DFT results

compound & symmetry & system & theory & electron affinity χ [eV] \\
\hline
C$_2$H$_5$KN$_3$O$_3$PS$_2$(010) & P$\bar{1}$ & H-terminated, with HO beneath, from the bulk band edges & HSE06 & 1.51 \\